Simulation summary

compound & space group & method & volume [Å³/atom] \\
\hline
TiW$_{8}$ & I4/mmm & SevenNet-0 (machine-learned potential) & 16.2 \\